SCAN+rVV10 run on Al₄Ir₃Rh in I4/mmm (remark: doubtful: it includes the strain energy of another functional's geometry) finished: formation energy from the elements = -1.22 eV per atom
hybrid DFT (HSE06) run on Ba₃O₉Y₄ in R3 finished: formation energy from the elements = -3.35 eV per atom
BEEF-vdW run on NiRu₄V₃ in I4/mmm (remark: doubtful: it includes the strain energy of another functional's geometry) finished: formation energy from the elements = -0.20 eV per atom
revTPSS run on BO₅PPb in P3₂21 (remark: doubtful: it includes the strain energy of another functional's geometry) finished: formation energy from the elements = -2.10 eV per atom
DFT (PBEsol) run on Ga₄Ni₈Sc₂TaZr in Imm2 finished: formation energy from the elements = -0.56 eV per atom
DFT (PBEsol) run on La₂Pd₃Pt₉Sb₂ in I4/mmm finished: formation energy from the elements = -0.52 eV per atom
hybrid DFT (HSE06) run on P₂ScZr in P4/mmm (remark: doubtful: it includes the strain energy of another functional's geometry) finished: formation energy from the elements = -1.63 eV per atom
DFT (PBEsol) run on Ba₃Ge₄ in Immm finished: formation energy from the elements = -0.61 eV per atom
hybrid DFT (HSE06) run on AgAlO2 in I-42d finished: formation energy from the elements = -1.98 eV per atom
DFT (r2SCAN) run on Ag₂S₅Sr₂U in C2/m (remark: doubtful: it includes the strain energy of another functional's geometry) finished: formation energy from the elements = -1.58 eV per atom
PET-MAD-S 1.6 (machine-learned potential) run on Ag₄LaSn in F-43m finished: formation energy from the elements = -0.27 eV per atom
DFT (r2SCAN) run on BeMg₃Po₄ in P-43m finished: formation energy from the elements = -0.58 eV per atom